{"formula": "Be3ZnTe4", "sg": "P-43m", "case": "Sb substituting for Te, 1 in 32", "xc": "GGA-PBEsol", "ΔE_sub [eV]": 1.67}
{"formula": "InGa3Te3Se", "sg": "P3m1, #156", "case": "Ge replacing Ga (site 1 of 3), substituted fraction x = 1/12", "xc": "OFR2", "remark": "doubtful: it includes the strain energy of another functional's geometry", "ΔE_sub [eV]": 1.35}
{"formula": "Heusler MgPd2Sb", "case": "Sn replacing Sb, substituted fraction x = 1/8", "xc": "GGA-PBEsol", "ΔE_sub [eV]": -0.37}
{"formula": "Ag7In", "sg": "Fm-3m", "case": "Cd substituting for In, 1 in 4", "xc": "GGA-PBEsol", "remark": "doubtful", "ΔE_sub [eV]": 0.04}
{"formula": "CaCo2BP", "sg": "I4mm", "case": "Fe substituting for Co, 1 in 10", "xc": "HSE06", "ΔE_sub [eV]": 0.87}
{"formula": "Pd3ZnIn2", "sg": "P4/mmm, #123", "case": "Pt replacing Pd (next to 4 In, 6 Pd and 4 Zn), substituted fraction x = 1/12", "xc": "r²SCAN", "ΔE_sub [eV]": 0.02}
{"formula": "Mg2SiO4", "sg": "P-3m1, #164", "case": "Co replacing Si, substituted fraction x = 1/6", "xc": "r²SCAN", "ΔE_sub [eV]": 6.87}
{"formula": "wolframite InTaO4", "case": "Y replacing In, substituted fraction x = 1/4", "xc": "HSE06", "remark": "doubtful: it includes the strain energy of another functional's geometry", "ΔE_sub [eV]": -5.53}
{"formula": "NiCuGa4", "sg": "Fmmm", "case": "Au substituting for Ni, 1 in 4", "xc": "MS2", "remark": "doubtful: it includes the strain energy of another functional's geometry", "ΔE_sub [eV]": 0.73}
{"formula": "GaAl4NAs4", "sg": "Cm, #8", "case": "Si replacing As (site 1 of 4), substituted fraction x = 1/20", "xc": "GGA-PBEsol", "ΔE_sub [eV]": 1.74}
{"formula": "In2Ga2As3Sb", "sg": "Fmm2, #42", "case": "Sn replacing Sb, substituted fraction x = 1/4", "xc": "r²SCAN", "ΔE_sub [eV]": 1.09}
{"formula": "TiIr2RhAl4", "sg": "R-3m, #166", "case": "In replacing Al (8-fold site), substituted fraction x = 1/16", "xc": "GGA-PBEsol", "remark": "not the ground state", "ΔE_sub [eV]": 1.63}
{"formula": "Nb5CrCN5", "sg": "Pm", "case": "Ta substituting for Nb (site 2 of 5), 1 in 10", "xc": "GGA-PBEsol", "remark": "not the ground state", "ΔE_sub [eV]": 0.07}
{"formula": "Nb4W2Mo3", "sg": "P-3m1, #164", "case": "Zr replacing Nb (14-fold site), substituted fraction x = 1/16", "xc": "HSE06", "ΔE_sub [eV]": 0.69}
{"formula": "Ta4Al2CN", "sg": "P-3m1, #164", "case": "S replacing N, substituted fraction x = 1/4", "xc": "r²SCAN", "ΔE_sub [eV]": 2.94}
{"formula": "La10Sn4O3", "sg": "I4/mmm, #139", "case": "Bi replacing Sn (9-fold site), substituted fraction x = 1/8", "xc": "BEEF-vdW", "remark": "doubtful: it includes the strain energy of another functional's geometry", "ΔE_sub [eV]": -0.19}
{"formula": "SiTe2", "sg": "C2/c, #15", "case": "In replacing Si, substituted fraction x = 1/12", "xc": "LDA", "ΔE_sub [eV]": -0.15}
{"formula": "BaPd6Sb4", "sg": "P-6m2", "case": "Ge substituting for Sb (9-fold site), 1 in 12", "xc": "LDA", "remark": "doubtful: it includes the strain energy of another functional's geometry", "ΔE_sub [eV]": 0.00}
{"formula": "SnGe4Se2Te3", "sg": "R3m, #160", "case": "Bi replacing Se (site 1 of 2), substituted fraction x = 1/8", "xc": "r2SCAN+SOC", "remark": "doubtful: it includes the strain energy of another functional's geometry", "ΔE_sub [eV]": 1.09}
{"formula": "Na4CoO4", "sg": "P-1, #2", "case": "Cl replacing O (site 4 of 4), substituted fraction x = 1/16", "xc": "SCAN+rVV10", "remark": "not the ground state; doubtful: it includes the strain energy of another functional's geometry", "ΔE_sub [eV]": 0.41}
{"formula": "CdCN2", "sg": "R-3m, #166", "case": "Mn replacing Cd, substituted fraction x = 1/13", "xc": "PET-OMat-S (machine-learned potential)", "ΔE_sub [eV]": -0.32}
{"formula": "Cd2Ge2P3As", "sg": "C2, #5", "case": "Si replacing As, substituted fraction x = 1/4", "xc": "r²SCAN", "remark": "doubtful", "ΔE_sub [eV]": 1.48}
{"formula": "NiAl2", "sg": "I4/mmm, #139", "case": "Si replacing Al (10-fold site), substituted fraction x = 1/20", "xc": "LDA", "remark": "doubtful: it includes the strain energy of another functional's geometry", "ΔE_sub [eV]": -0.16}
{"formula": "In3Al5P6As2", "sg": "Pm", "case": "Pb substituting for In (site 2 of 3), 1 in 6", "xc": "GGA-PBEsol", "ΔE_sub [eV]": 1.53}